Computed values

A (100) slab of tetragonal nickel(II) telluride (space group I4/m) (film 13.6 angstroms in thickness) was studied in mBEEF, where its work function equals 4.70 eV.
Within r2SCAN+SOC, the (111) surface of Zr3Sn (space group Pm-3m) (15.3 Å film) is found to have a work function of 4.07 eV.
Within GAM, a (110) slab of cubic TiTaNbRh (space group F-43m) (film 4.5 angstroms in thickness) is found to have a work function of 4.14 eV.
A two-dimensional crystal of monoclinic InSbTe2 (space group P21/m) (1-layer-thick film) was studied in rVV10, where its work function equals 4.16 eV.
Within DFT (r2SCAN), a (10-10) slab of rhombohedral Sc2BiSe (space group R-3m) (film 3.4 angstroms in thickness) is found to have a work function of 4.03 eV.
A (101) slab of tetragonal TiAu2 (space group I4/mmm) (film 12.7 angstroms in thickness) was studied in vdW-DF2, where its work function equals 4.75 eV.
Within hybrid DFT (HSE06), a (010)-oriented film of Sc6Zn5Sn (~7 Å thick ({110} of the parent cubic lattice)) is found to have a work function of 3.92 eV.
Within DFT-PBEsol, a (10-10) film of Nb4V2C3 (about 9 Å thick ({11-20} on the underlying hexagonal axes), with Hf for the outermost Nb) is found to have a work function of 3.27 eV.
Within DFT (r2SCAN), a (11-20) slab of hexagonal SrCuP (space group P-6m2) (film 18.2 angstroms in thickness) is found to have a work function of 2.93 eV.
A (110) slab of cubic MgCe (space group Pm-3m) (film 8.0 angstroms in thickness) was studied in DFT (r2SCAN) (remark: doubtful: the cell isn't fully relaxed), where its work function equals 3.32 eV.
A (11-20) slab of hexagonal ordered ScTe0.5S0.5 (space group P63/mmc) (film 9.5 angstroms in thickness) was studied in DFT (r2SCAN), where its work function equals 3.27 eV.
A (110) slab of tetragonal MoPt2Cu (space group P4/mmm) (film 3.9 angstroms in thickness) was studied in DFT-PBEsol, where its work function equals 5.20 eV.
Within vdW-DF2, a (10-10) slab of hexagonal Y2Fe3Al (space group P63/mmc) (film 8.9 angstroms in thickness) is found to have a work function of 3.40 eV.
Within hybrid DFT (HSE06), the (010) surface of Pd6AuSb2 (space group C2/m) (6.2 Å film) is found to have a work function of 4.73 eV.
Within DFT (r2SCAN), a (11-20) slab of trigonal PbRuTeO6 (space group P312) (film 10.5 angstroms in thickness) is found to have a work function of 5.46 eV.
Within HISS+SOC, a (001) slab of monoclinic Y2Pt2In3 (space group C2/m) (film 13.6 angstroms in thickness) is found to have a work function of 4.10 eV.
Within vdW-DF-C09, a (11-20) slab of rhombohedral ordered LaP0.5As0.5 (space group R-3m) (film 6.4 angstroms in thickness) is found to have a work function of 3.15 eV.
A (10-11) slab of trigonal Sc2Hf3N4 (space group P-3m1) (film 10.8 angstroms in thickness) was studied in rev-vdW-DF2, where its work function equals 3.63 eV.
Within DFT-PBEsol, a (101) slab of tetragonal Hf2WSi2 (space group P4/mbm) (film 13.0 angstroms in thickness) is found to have a work function of 3.89 eV.
The (010) surface of WCrO4 (space group Cmmm) (10.0 Å film) was studied in DFT-PBEsol (remark: not the ground state), where its work function equals 4.83 eV.
A (010) film of MnB4 (about 11 Å thick) was studied in HISS (remark: doubtful), where its work function equals 5.86 eV.
A (100) slab of monoclinic ScAlGe (space group C2/m) (film 12.3 angstroms in thickness) was studied in DFT (r2SCAN), where its work function equals 3.51 eV.
Within HSE12s, a (100) slab of tetragonal Nb7Ru (space group I4/mmm) (film 9.1 angstroms in thickness) is found to have a work function of 4.52 eV.
Within DFT-PBEsol, the (10-11) surface of NiCu (space group R-3m) (4.3 Å film) is found to have a work function of 4.94 eV.